| compound | symmetry | method | remark | energy of the lowest plasmon for the best-conducting or the mean polarisation [eV] |
|---|---|---|---|---|
| Ti2S | Pnnm | r²SCAN, for the best-conducting or the mean polarisation | above a zero of ε1 at 1.25 eV that is too damped to count | 20.93 |
| Ca1 Ir1 Mg4 | Cmcm, no. 63 | r²SCAN, for the best-conducting or the mean polarisation | - | 9.13 |
| rock-salt erbium monoarsenide | - | r²SCAN, for the best-conducting or the mean polarisation | above a zero of ε1 at 0.54 eV that is too damped to count | 11.52 |
| Ir1 Nd1 Si3 | I4mm, no. 107 | r²SCAN, for the best-conducting or the mean polarisation | above a zero of ε1 at 0.70 eV that is too damped to count | 17.39 |
| Al1 Mo3 Nb3 Sn1 | Pmm2, no. 25 | r²SCAN+rVV10, for the best-conducting or the mean polarisation | above a zero of ε1 at 0.54 eV that is too damped to count | 20.29 |
| Dy4 Sn1 Te3 | R-3m, no. 166 | r²SCAN+rVV10, for the best-conducting or the mean polarisation | above a zero of ε1 at 1.48 eV that is too damped to count | 15.83 |
| TiMo2Si6 | C222 | r²SCAN, for the best-conducting or the mean polarisation | above a zero of ε1 at 0.40 eV that is too damped to count | 21.40 |
| Al1 Fe1 Sc1 | Cmcm, no. 63 | r²SCAN, for the best-conducting or the mean polarisation | above a zero of ε1 at 5.93 eV that is too damped to count | 15.78 |
| L21 Cu2HfAl | - | r²SCAN, for the best-conducting or the mean polarisation | above a zero of ε1 at 1.14 eV that is too damped to count | 16.32 |
| ordered Mg1.5Hg0.5Au | P4/mmm, no. 123 | r²SCAN, for the best-conducting or the mean polarisation | - | 7.85 |
| N4 Sc2 Zr3 | P-3m1, no. 164 | r²SCAN, for the best-conducting or the mean polarisation | above a zero of ε1 at 0.38 eV that is too damped to count | 14.71 |
| Si1 Te3 Y4 | Cmmm, no. 65 | r²SCAN, for the best-conducting or the mean polarisation | above a zero of ε1 at 1.30 eV that is too damped to count | 15.83 |
| A15 Nb3Ga | - | r²SCAN, for the best-conducting or the mean polarisation | above a zero of ε1 at 1.70 eV that is too damped to count | 19.50 |
| Ni4 Sr3 Zn4 | I-43m, no. 217 | r²SCAN, for the best-conducting or the mean polarisation | - | 11.14 |
| Al1 Mo1 Zr1 | Amm2, no. 38 | r²SCAN, for the best-conducting or the mean polarisation | above a zero of ε1 at 1.58 eV that is too damped to count | 18.36 |
| C1 Ta1 V1 | P3m1, no. 156 | r²SCAN, for the best-conducting or the mean polarisation | above a zero of ε1 at 0.35 eV that is too damped to count | 11.81 |